First-principles data

Q: What does r2SCAN+rVV10//rev-vdW-DF2 give for Mo(NH2)(PF3)(ad) → Mo(NH)(PF3)(ad) + H(ad) on β-Mo2N(001) (Mo/N-terminated) (remark: this method puts whole depositions too far uphill)?
A: The reaction energy (each species adsorbed separately) is -0.13 eV.

Q: What does r2SCAN+rVV10 give for the reaction O-H* + SiMe2Cl2 → O-SiMe2Cl* + HCl (SiMe2Cl2 = dichlorodimethylsilane) on amorphous SiO2 with 4.1 OH per nm² (1.45 nm² cell) (remark: not checked against measurements; one patch of a glass that a learned potential made; the reference surface relaxed to a lower form; the slab has a lower form)?
A: The reaction energy (from the separated reactants to the adsorbed products) is -0.63 eV, the reaction energy (from the separated reactants to the separated products) is -0.33 eV and the desorption energy of the gaseous product is 0.30 eV.

Q: What does rev-vdW-DF2 give for the reaction Ni(iPr-amd)2* + H* → Ni(iPr-amd)* + HiPr-amd* on Ni-terminated δ-Ni2Si(100) (axes b < a < c) (HiPr-amd: N,N'-diisopropylacetamidine, iPr-amd: N,N'-diisopropylacetamidinate) (remark: this method puts whole depositions too far uphill)?
A: The reaction energy (each species adsorbed separately) is -1.86 eV.

Q: What does r2SCAN+rVV10 give for the reaction N-H* + HfCp(NMe2)3 → N-Hf(C5H5)(NMe2)2* + HNMe2 (HfCp(NMe2)3 = (cyclopentadienyl)tris(dimethylamido)hafnium) on F/NH-terminated amorphous Si3N4 (4.3 F nm⁻², 4.3 NH nm⁻²) (1.16 nm² cell) (remark: not checked against measurements; its edge-sharing tetrahedra may be unusually reactive; one patch of a glass that a learned potential made; other bonds change too; the slab has a lower form)?
A: The reaction energy (from the separated reactants to the adsorbed products) is -1.54 eV, the reaction energy (from the separated reactants to the separated products) is -0.62 eV and the desorption energy of the gaseous product is 0.91 eV.

Task: estimate the RPBE//rev-vdW-DF2 result for Si2H6_ads → SiH3SiH2_ads + H_ads on silicon-terminated tetragonal MoSi2(112) (remark: not checked against measurements).
Answer: reaction energy (each species adsorbed separately) -1.17 eV

Task: estimate the RPBE//rev-vdW-DF2 result for the reaction CH3C(C)CC(CH)CH3* → CH3C(C)CH* + CH3CC* on Ru(10-11) (remark: not checked against measurements).
Answer: reaction energy (each species adsorbed separately) -0.58 eV

Task: estimate the rev-vdW-DF2 result for the reaction TiCp2* → Ti(cyclo[CCHCHCHCH])(Cp)* + H* on Al-terminated Al3Ti(110) (remark: this method puts whole depositions too far uphill; a bond is so stretched that an adsorbate may be little more than its pieces).
Answer: reaction energy (each species adsorbed separately) -0.30 eV

Q: What does optB88-vdW//rev-vdW-DF2 give for the reaction Sc(N(CH3)2)3* → Sc(CH3NCH2)(N(CH3)2)2* + H* on Al/Sc-terminated Al3Sc(111) (remark: this method puts whole depositions too far uphill)?
A: The reaction energy (each species adsorbed separately) is 0.06 eV.

Q: What does optB88-vdW//r2SCAN+rVV10 give for the reaction Mo(NMe2)4 → C8H23MoN4* + H* (by C-H scission; Mo(NMe2)4 = tetrakis(dimethylamido)molybdenum) at a full inhibitor layer of (dimethylamino)trimethylsilane (bound by SiMe3(NMe2) → SiC5H14N* + ½ H2; 2.0 per nm²) on pristine W(110) (1.48 nm² cell) (remark: not checked against measurements; a product has no bond to the surface, and might desorb)?
A: The reaction energy (from the separated reactants to the adsorbed products) is -0.83 eV.

Q: What does optB88-vdW//r2SCAN+rVV10 give for the reaction WF6 → WF5* + F* at a full inhibitor layer of acetic acid (bound by AcOH + OH* → C2H3O2* + H2O; 5.4 per nm²) on amorphous Al2O3 film surface with an areal OH density of 7.2/nm² (1.11 nm² cell) (remark: not checked against measurements; one patch of a glass that a learned potential made; other bonds change too; the reference layer relaxed to a lower form; the slab has a lower form)?
A: The reaction energy (from the separated reactants to the adsorbed products) is 0.15 eV.

Task: estimate the RPBE//rev-vdW-DF2 result for the dissociation of adsorbed SiHF into adsorbed SiH and F on Mo(111) (remark: not checked against measurements).
Answer: reaction energy (each species adsorbed separately) -0.48 eV

Task: estimate the r2SCAN+rVV10 result for the reaction [C4H9O3P]H* + MoO2Cl2 → [C4H9O3P]MoO2Cl* + HCl at a full inhibitor layer of butylphosphonic acid (bound by BuPO3H2 → PC4H10O3* + ½ H2; 5.6 per nm²), less one molecule per cell, on bare (100) face of TiN (1.78 nm² cell) (remark: not checked against measurements).
Answer: reaction energy (from the separated reactants to the adsorbed products) -0.56 eV and reaction energy (from the separated reactants to the separated products) -0.58 eV

Q: What does r2SCAN+rVV10 give for the reaction Hf(NO3)4 → HfN3O10* + NO2* (in which further bonds part too) on bare C54-TiSi2(001) (1.57 nm² cell) (remark: not checked against measurements; a structure isn't fully relaxed; other bonds change too; the slab has a lower form)?
A: The reaction energy (from the separated reactants to the adsorbed products, with the surface annealed) is -10.12 eV.

Task: estimate the rev-vdW-DF2//r2SCAN+rVV10 result for the reaction Ru(tmm)(CO)3 → C7H5O3Ru* + H* (by C-H scission; Ru(tmm)(CO)3 = tricarbonyl(trimethylenemethane)ruthenium) on native-oxide model for ruthenium consisting of a disordered RuO2 layer on Ru(0001) with 3.8 OH per square nanometre (1.57 nm² cell) (remark: not checked against measurements; its electronic state is in doubt; one patch of a glass that a learned potential made).
Answer: reaction energy (from the separated reactants to the adsorbed products) 0.12 eV

Q: What does rev-vdW-DF2 give for adsorbed MoCl2 + adsorbed H → adsorbed MoCl + adsorbed HCl on Si-terminated Mo5Si3(110) (remark: this method puts whole depositions too far uphill)?
A: The reaction energy (each species adsorbed separately) is 2.17 eV.

Q: What does RPBE//rev-vdW-DF2 give for the reaction CHCHCCHCHO* → CHCHCCHCO* + H* on Cu(111) (remark: not checked against measurements)?
A: The reaction energy (each species adsorbed separately) is 0.52 eV.